First-principles data

* NaAlGa (P4/nmm), at the lattice parameters of NaAlSi: DFT (PBEsol) resistivity from phonons at 300 K (along c) 58.45 μΩ cm
* Ti2CSn MAX phase: DFT (PBEsol) (remark: doubtful: the result may have an error that comes from the set-up or the analysis) resistivity from phonons at 300 K (along c) 24.14 μΩ cm
* MgAlSi (P4/nmm), on the lattice of NaAlSi: DFT (PBEsol) resistivity from phonons at 300 K (along c) 33.74 μΩ cm
* IrPt (P-6m2): r2SCAN meta-GGA resistivity from phonons at 300 K (along c) 21.77 μΩ cm, electron-phonon coupling constant λ 0.851, electrons' mean free path at 300 K 2.411 nm
* hcp Y (P63/mmc): r2SCAN meta-GGA (remark: doubtful) resistivity from phonons at 300 K (along c) 36.93 μΩ cm [observed: resistivity = 35 μΩ cm (hexagonal, along c)]
* TiNb2N3 (P-6m2): r2SCAN meta-GGA (remark: doubtful) resistivity from phonons at 300 K (along c) 198.2 μΩ cm
* Lu (P63/mmc): DFT (PBEsol) resistivity from phonons at 300 K (along c) 24.41 μΩ cm, electron-phonon coupling constant λ 0.570, electrons' mean free path at 300 K 2.696 nm [observed: resistivity = 34.7 μΩ cm (single crystal, along c, 298 K), electron–phonon coupling constant = 0.31]
* B11 TiAg: r2SCAN meta-GGA (remark: doubtful) resistivity from phonons at 300 K (along c) 14.95 μΩ cm, electron-phonon coupling constant λ 0.149